Simulation summary

| Crystal | Case | Method | Remark | Calculated first moment of the lowest minority-spin in-gap impurity band above the VBM [eV] | Calculated onset of the lowest minority-spin impurity band in the gap relative to E_VBM [eV] | Calculated lowest minority-spin in-gap IB top above the VBM [eV] | Occupancy of the lowest minority-spin impurity band in the band gap [%] | Fraction on Sn of the lowest minority-spin impurity band in the gap [%] | Projected weight on the tin dopant's neighbours of the lowest minority-spin impurity band in the band gap [%] |
|---|---|---|---|---|---|---|---|---|---|
| bulk GaN (P63mc) in which tin occupies 2.78% of the nitrogen positions (impurity density 1.2×10²¹ cm⁻³) | periodic dopants in the neutral charge state, lattice vectors of the r2SCAN-relaxed undoped host, spin-orbit effects omitted | DFT-r2SCAN | not checked against measurements | 1.33 | 1.27 | 1.35 | 100 | 34 | 23 |